DFT results

At the HSE06 level, NaBiNb₂O₇ in P2₁2₁2₁, No. 19 shows a magnetic moment of 0.00 μB per atom. At the r²SCAN+rVV10 level, Cs₆OTe₂ in Fm3̄m, No. 225 shows a cell volume per atom of 41.1 Å³/atom. At the time-dependent LDA level, RbPCl₆ in R3̄m, No. 166 shows an energy loss at the strongest EEL peak by time-dependent density functional theory of 23.3 eV. At the r2SCAN level, dolomite-type SrSn(BO3)2 in R-3 shows an optical dielectric constant calculated with r2SCAN of 3.02. According to Boltzmann equation in PET-MAD, on a structure that the potential relaxed and DFT didn't, tetragonal LaVO4 in I41/amd (temperature: 300) has a coherence (tunnelling) conductivity normalised to total κL at 300 K (BTE, MLIP force constants) of 5 %, a relative contribution of four-phonon processes to the scattering of heat-carrying modes at 300 K, from the Boltzmann transport equation with a machine-learned potential of 12 % and a phonon MFP at 50% of cumulative κL at 300 K from the Boltzmann transport equation with an MLIP of 24.6 nm. At the r²SCAN+rVV10 level, Th2Pd2Bi in P4/mbm shows a formation energy per atom of -0.86 eV/atom. According to r2SCAN, BaBi₂Sb in P4/mmm, No. 123 has a crystallographic density Dx of 8.49 g cm⁻³, a ΔE vs. competing phases of 131 meV/atom, a cohesive energy per atom of 2.79 eV/atom and a N(EF) of 0.51 per eV per atom. At the r2SCAN level, TcP₃ in Pnma, No. 62 shows a crystallographic density Dx of 5.14 g cm⁻³, a ΔE vs. competing phases of -3 meV/atom and a cohesive energy per atom of 4.63 eV/atom. According to r²SCAN+rVV10, Cs₂KBi in P6₃/mmc, No. 194 has a crystallographic density Dx of 4.13 g cm⁻³, a ΔE vs. competing phases of 11 meV/atom and a cohesive energy per atom of 1.79 eV/atom. According to r2SCAN, magnesium carbodiimide (MgCN₂) in P6₃/mmc, No. 194 has a cell volume per atom of 10.9 Å³/atom. At the HSE06 level, Pb(SCN)2 in C2/c shows a computed electronic band gap of 3.47 eV. According to HSE06, La₂ZnO₄ in I4/mmm, No. 139 has a computed electronic band gap of 2.03 eV.